formula  symmetry  theory  calculated min. direct gap [eV]
ScIn₆GaN₈  #156  HSE  1.216